| Formula | Symmetry | Method | Remark | Formation energy [eV per atom] |
|---|---|---|---|---|
| Mo₄V₃ | I4/mmm, No. 139 | LDA | doubtful: it includes the strain energy of another functional's geometry | -0.1 |
| Zr₂TiHfO₂ | Cm, No. 8 | r2SCAN | - | -1.9 |
| VWS₂Se₂ | P-6m2, No. 187 | PBEsol | doubtful: it includes the strain energy of another functional's geometry | -0.8 |
| V₃Te | I-42m, No. 121 | TM | doubtful: it includes the strain energy of another functional's geometry | 0.0 |
| InZnTi | P6₃/mmc, No. 194 | PBEsol | - | -0.1 |
| Zr₂HfS₃Se₃ | R3, No. 146 | r²SCAN+D3(BJ) | - | -1.7 |
| Hf₃PN | Cmcm, No. 63 | SevenNet-l3i5 (machine-learned potential) | - | -1.4 |
| Ag12In3Sn | P4/mmm | LDA | doubtful: it includes the strain energy of another functional's geometry | 0.0 |
| RhBO3 | R-3c | r2SCAN | - | -1.8 |
| ScMn2Ga4 | I4/mmm | HSE06 | doubtful | -0.3 |
| VMo₃S₈ | Imm2, No. 44 | LDA | doubtful: it includes the strain energy of another functional's geometry | -1.2 |
| Sb₃S₂ | I4/mmm, No. 139 | rVV10 | - | 0.1 |
| Ba2Ag2ZrSe4S | Cm | BLYP | doubtful: it includes the strain energy of another functional's geometry | -1.4 |
| Ge₄Sn₂STe₅ | P3m1, No. 156 | MACE-MPA-0 (machine-learned potential) | - | -0.2 |
| AlHf₂O₅ | Cmcm, No. 63 | HSE06 | doubtful: it includes the strain energy of another functional's geometry | -3.3 |
| Pb3Hg2Se2Te3 | Immm | MACE-MPA-0 (machine-learned potential) | - | -0.3 |